Calculated properties

At the PBEsol level, the band of the O-H stretch of OH bonded to Ga and Hf (one mode per cell) at the reacting site after the step Hf-O-H* + GaMe3 → Hf-O-GaMe2* + CH4 (earlier: HfCl4 binds at O-H and loses Cl as HCl, then H2O replaces the grafted group's Cl with OH, releasing HCl (three times)) on α-cristobalite SiO2(101) with 4.9 single silanols per nm² (1.6 nm² cell) (remark: not checked against measurements; the product may have lower forms; rough, from few k-points) shows an infrared intensity per cell, sum of the two in-plane polarizations of 51 km/mol. According to r2SCAN, Cl on O's site in amorphous In-Ga-Zn oxide (In:Ga:Zn = 1:1:2) (charge +1, as a chloride ion, with Cl bonded to Zn at 2.32 Å, In at 2.53 Å, Zn at 2.72 Å) (remark: a learned potential made the glass) has a highest harmonic vibrational frequency of the defect atoms (host fixed) of 249 cm^-1 and a Bader charge q_Bader of that Cl of -0.63 e. According to r2SCAN, As on Ga's site in Ga3AlP4 (P-43m) (an ordered alloy) has an unpaired-electron count n_unp at a net charge of +2 of 0.0, an unpaired-electron count n_unp at a net charge of +1 of 1, an unpaired-electron count n_unp at a net charge of 0 of 0.0 and an As local moment for q = +1 (PAW sphere) of 0.08 Bohr magnetons. According to DD-r2SCAN, the Se–vacancy pair (Se_Si–Va_Si) in silicon (in its lowest form at each charge) (remark: the spin is unsure) has a (-1/0) thermodynamic transition level above the valence band edge of 1.05 eV, a linear pressure coefficient of ε(0/-1) − E_VBM of -27 meV/GPa and a shift per unit pressure of the (0/-1) trap depth measured from the conduction band edge, E_C − E_T of 10 meV/GPa. At the RPBE//r2SCAN+rVV10 level, the removal of one surface atom as GeF4(g) on initially bare rutile GeO2(110) surface at HF coverage of 8.4 nm⁻² (1.07 nm² cell) (remark: not checked against measurements; an upper bound; sensitive to the slab's thickness) shows an E_rem, lowest value among the sites found, any ligands sourced from the surface of 0.67 eV. At the ωB97M-V//ωB97X-D3(BJ) level, the gas-phase dissociative ionization e⁻ + CoCp(C2Me2) → CoCp⁺ + MeC≡CMe + 2 e⁻ (C2Me2: 2-butyne) (remark: not checked against measurements; a ground state's spin is unsure) shows a thermochemical threshold at 0 K of 8.64 eV. At the r2SCAN level, Zn at an Ru site in a-Ru72B28 (mean over sites) (remark: not checked against measurements; a learned potential made the glass) shows a substitutional defect formation energy (bulk Zn and bulk Ru reservoirs) of -0.07 eV. At the ωB97X-D3(BJ) level, the transition state of the gas-phase protolysis GeH(NH2)3 + NH3 → Ge(NH2)4 + H2 (singlet path) shows a bond-breaking Ge···H distance of 2.09 Å, a Mayer bond order of the breaking Ge–H bond of 0.41, a bond-breaking H···N distance of 1.19 Å, a Mayer bond order of the breaking H–N bond of 0.52, an interatomic distance R(Ge-N) of the incipient bond of 1.98 Å and a BO_Mayer(Ge–N) of the forming bond of 0.67. At the r2SCAN level, the 10 non-hydroxyl O atoms (those within 4 Å of the defect) at interstitial H (charge -1; as a hydroxyl; nearest metals Zn at 2.5 Å, Zn at 2.6 Å, Zn at 2.7 Å, In at 2.9 Å and Zn at 3.2 Å) in indium zinc oxide (amorphous, 1 In per 1 Zn) (remark: not checked against measurements; a learned potential made the glass; it may ionize in a larger cell; metals trap two of the electrons, and in HSE06 such forms are almost never as stable as charge +1; without the cell's charged background, about 0.2 eV higher per unit of positive charge) shows a mean O 1s binding energy shift in the initial-state approximation, relative to the same atoms without the defect of -0.05 eV. At the HSE06 level, a W-on-Hf substitution next to H at an interstitial site (W_Hf–H_i) in monoclinic hafnium oxide (charge 0, spin 1/2, about C1 symmetry, nucleus: O with 1 W at 2.01 Å, 2 Hf at 2.05 to 2.14 Å and 1 H at 2.18 Å, 2.01 Å from the atom with the most spin) shows a principal component of A(¹⁷O) with the smallest absolute value of 8.54 MHz, a ¹⁷O A-tensor eigenvalue of intermediate magnitude of 11.3 MHz, a largest-magnitude principal value of the ¹⁷O hyperfine tensor of -12.0 MHz and a core correction A_1c to the ¹⁷O Fermi-contact hyperfine coupling of 3.77 MHz. According to LAK + Landauer transport, the Ir2Si-terminated MnP-type IrSi(101) / 7.3 O atoms per nm² / Ir2Si-terminated MnP-type IrSi(101) junction (listed from the bottom up, close-packed rows parallel, the two leads aligned) (remark: the same calculation in r2SCAN missed its lab check on sharp joins of pure metals; an idealized interface; may not be converged; a lower structure may exist) has a RA of 12.7 fΩ m², a mean electron reflection probability of 75.2 % and a conductance per area from the Landauer formula of 0.05905 ×10¹⁵ S/m². According to LAK ΔSCF on r2SCAN geometries, an In atom (with a share of the trapped electrons; neighbours O at 2.11, 2.14, 2.29, 2.37 and 2.38 Å; nearest metal In at 2.89 Å; 1.94 Å from the defect) at an O vacancy (charge 0; the missing O was bonded to 3 In; nearest metals In at 1.6 Å, In at 1.9 Å, In at 2.3 Å, In at 3.3 Å and In at 3.5 Å) in indium gallium oxide (amorphous, 2 In per 1 Ga) (remark: not checked against measurements; a learned potential made the glass) has a ΔBE(In 3d) relative to the In mean in the defect-free film of -0.45 eV. At the LAK on r2SCAN geometries level, an O atom (bonded to 2 In and 1 Ga; 3.84 Å from the defect) at interstitial H (charge -1; as H on metal; nearest metals In at 1.8 Å, In at 1.9 Å, Zn at 3.0 Å, In at 3.2 Å and Ga at 3.2 Å) in amorphous InGaZnO_x (In/Ga/Zn molar ratio 3/2/1) (remark: such values missed their lab check; a learned potential made the glass; usually not the lowest form at this charge; includes a lasting rearrangement of the glass) shows a ¹⁷O quadrupolar coupling constant C_Q of 2.58 MHz. At the r2SCAN+rVV10 on rev-vdW-DF2 geometries level, an ordered monolayer of the carboxylic acid C11H5F17O2 (R-COOH → RCOO* + H*, R = 1H,1H,2H,2H-perfluorodecyl, H* on a surface anion) on unpassivated (110) face of rutile-structured TiO2 (2.09 molecules per nm², 2 per cell) (remark: this kind of calculation missed its lab check; sensitive to the slab's thickness; such changes were mostly too negative) shows a work function shift relative to the uncoated surface, from the vacuum potential step in the absence of band bending of -0.63 eV. At the rev-vdW-DF2 level, Al(N(CH3)2)(iPr-amd) adsorbed on Al-terminated NiAl(100) (iPr-amd: N,N'-diisopropylacetamidinate) shows a longest carbon-nitrogen bond length in the adsorbate of 1.57 Å. At the HSE06-D3(BJ)//r2SCAN+rVV10 level, the reaction Sn(SCH3)2* + CH3SH(g) → Sn(SCH3)3* + H* (on O) at a top Sn atom (originally bonded to 5 O) on bare rutile SnO2(110) (1.29 nm² cell) (remark: not checked against measurements; a state may be metastable; sensitive to the slab's thickness) shows a ligand-uptake reaction energy of -0.98 eV. According to rev-vdW-DF2, the surface step Al(CH3)2Cl* + NiCl2* → Al(CH3)2Cl2* + NiCl* on the aluminum-terminated (10-11) face of Ni2Al3 (remark: this method missed its lab check; a lower path, on which other bonds change too, may exist) has an activation barrier with respect to the separately adsorbed reactants of 0.85 eV. According to HSE06, a Ce-on-B substitution (Ce_B) in monoclinic Al7BN8 (Cm, monoclinic) (an ordered alloy, with the pure elements as reservoirs) (remark: a hybrid suits this metal reservoir poorly; not checked against measurements) has a formation energy with the Fermi level at midgap of -1.59 eV, a thermodynamically stable charge state at E_F = E_VBM + E_g/2 of 0.00 e, a charge-state +1 formation energy (E_F at the VB maximum) of -3.74 eV and a charge-state 0 formation energy (E_F at the VB maximum) of -1.59 eV. At the HSE06-D3(BJ)//r2SCAN+rVV10 level, the ligand transfer F* + SiH4 → H* + SiH3F, which hands H to a top Li atom (originally bonded to 5 F) on LiF(100) surface (1.18 nm² cell) (remark: r2SCAN+rVV10 missed its lab check on barriers; no saddle was found; the product has a lower form) shows a forward activation barrier starting from the adsorbed reactant of 3.74 eV and an overall barrier height with desorption, max(E_j − E_i) for state j after state i of 3.74 eV. According to HSE06, substitutional molybdenum on the tungsten sublattice of an unsupported 2H-WS2 monolayer at 4% tensile biaxial strain (remark: such sites, shapes and spins missed their lab check) has a net spin magnetic moment (q = 0) of 0.0 Bohr magnetons, a distance from Mo to the nearest S atom, charge state q = 0 of 2.43 Å and a Bader charge on Mo (q = 0) of 1.31 e. According to r2SCAN ΔSCF on r2SCAN+rVV10 geometries, a C atom (in C9H17N2O3Zr; bonded to 3 H and N; one of 3 alike) of the adsorbed product of the step O-Zr(C5H5)(NMe2)2* + O3 → O-Zr(C5H5)(NMe2)(NMeCH2-OOOH)* (earlier: ZrCp(NMe2)3 binds at O-H and loses NMe2 as HNMe2) on OH-terminated m-ZrO2(-111) (4.5 bridging OH nm⁻²) (coverage 0.75 per nm²) (remark: its lab check passed, but had no case like this; the product may have lower forms) has a C 1s core ionization energy (relative to the vacuum level of the surface with no adsorbate, calibrated using one experimental peak) of 289.94 eV. At the rev-vdW-DF2 level, a parallel bilayer of CdI2 sliding from AbC AbC to AbC BcA stacking (sites lettered from the bottom, anions in capitals) (remark: not checked against measurements) shows a cell parameter a (kept at the isolated-layer value) of 4.244 Å. At the HSE06 ΔSCF on r2SCAN geometries level, an Al-on-Si substitution next to a F-on-O substitution (Al_Si–F_O) in zircon-type hafnium silicate (charge 0, atom: F with 1 Al at 1.76 Å and 2 Hf at 2.18 to 2.43 Å, part of the defect) (remark: such values missed their lab check, which had only other elements) shows a F 1s binding energy minus that of fluorine substituting for oxygen in charge state +1 of -1.17 eV. According to HSE06, a B-on-N antisite next to a B-on-N antisite (B_N–B_N) in hexagonal boron nitride (at the measured lattice, charge -1, spin 1/2, about Cs symmetry, nucleus: N with 3 B at 1.44 to 1.45 Å, 3.61 Å from the atom with the most spin, mean of 2 alike) has an isotropic part of the nitrogen-14 hyperfine tensor of 1.37 MHz, a dipolar hyperfine coupling T of ¹⁴N (A∥ = A_iso + 2T) of 0.44 MHz, a ¹⁴N nuclear quadrupole coupling constant of -0.14 MHz, an EFG asymmetry parameter η of 0.20, a N↑ − N↓ in the atom's Voronoi cell of 0.009 electrons and an atomic s spin population ρ_s (PAW sphere) of 0.001 electrons. At the rev-vdW-DF2 level, SiClI3* → SiClI2* + I* on the Si-terminated Mo5Si3(110) surface (remark: this method missed its lab check) shows an E_TS − E_IS, with the adsorbed reactant as initial state of 1.25 eV and a transition-state energy referenced to the vapor-phase reactant of -1.27 eV. At the HISS level, an O vacancy with added H near the interface of Al2O3 on Ge(001) (0.4 Å into the amorphous Al2O3 from interface 1, the upper (001) face of Ge against Al2O3) (remark: one site in one model; one charge is only metastable; includes a wider rearrangement of the stack; its rebonding leaves an atom further out short of a bond; the same calculation in HSE06 missed its lab check) shows an E(+1/0) − E_V, with E_V of Ge of 1.51 eV. According to HISS, the H interstitial near the interfaces of a HfO2/SiO2/Si(001) gate stack (2.8 Å into the amorphous SiO2 from interface 3, the second interface of SiO2 with HfO2, bonded to 1 O at charge +1, bonded to 1 Si at charge -1) (remark: one site in one model; shallow levels aren't counted; includes a wider rearrangement of the stack; its rebonding leaves an atom further out short of a bond) has a stable charge state q for E_F = E_V (Si) of 1 e and a defect charge state with the Fermi level at the Si conduction band edge of -1 e. At the ωB97M-V/SMD//B3LYP-D4 with 12 explicit outer waters level, [TiO(C3H3O4)(H2O)3]+ in water (octahedral, singlet, ligand bound by 2 carboxyl O, protonated at carboxyl O; ligand, in any protonation state: malonate) shows a total IAO charge on the outer water molecules of 0.58 e. According to RPBE on r2SCAN geometries, a Ti-on-Ta substitution (Ti_Ta) in hexagonal Ta5N6 (P63/mcm, hexagonal) (the lowest of the inequivalent sites) (remark: not checked against measurements) has a dissolution energy of Ti with elemental bulk Ti and Ta as reference states of -1.68 eV. According to r2SCAN, decohesion between adjacent (111) planes in cubic iron monoaluminide (Pm-3m, cubic) (cut between atomic planes 0.82 Å apart, with Fe outermost on one side and Al on the other) (remark: a lower, probably false magnetic state was set aside) has an energy per unit area to pull the two half-crystals rigidly apart by 1.05 Å of 3.386 J m-2, an energy per unit area to pull the two half-crystals rigidly apart by 1.4 Å of 4.434 J m-2, an energy per unit area to pull the two half-crystals rigidly apart by 1.9 Å of 5.462 J m-2, an energy per unit area to pull the two half-crystals rigidly apart by 2.6 Å of 6.270 J m-2, an energy per unit area to pull the two half-crystals rigidly apart by 3.6 Å of 6.718 J m-2 and a decohesion energy for complete rigid separation of 6.874 J m-2. According to PW6B95-D3(BJ)//ωB97X-D3(BJ), the gas-phase reaction of tetracarbonyl(cyclopentadienyl)tantalum with HCOOH to form Ta(HCOO)(CO)4 and cyclopentadiene (remark: the same calculation in ωB97M-V missed its lab check on activation energies) has an enthalpy of activation at 298 K (singlet pathway, from separated reactants) of 149.7 kJ/mol. According to r2SCAN with a full core hole, an O atom (neighbours Zn at 2.09 Å (which has 4 O), In at 2.11 Å (5 O), Zn at 2.27 Å (5 O), In at 2.28 Å (6 O)) in amorphous InGaZnO_x (In/Ga/Zn molar ratio 2/1/1) (defect-free, quenched sample 5, 1 eV broadening, energy scale calibrated to ZnO's measured peak) (remark: such values missed their lab check; a learned potential made the glass) has an onset energy of the oxygen K-edge NEXAFS spectrum at the 0.25 Mb level of 530.88 eV, a centroid energy of the O K-edge absorption spectrum between 528 and 548 eV of 537.98 eV, an energy of the 1st of 2 peaks in the oxygen K-edge X-ray absorption spectrum of 534.3 eV and an energy of the 2nd of 2 maxima in the oxygen K-edge X-ray absorption spectrum of 537.5 eV.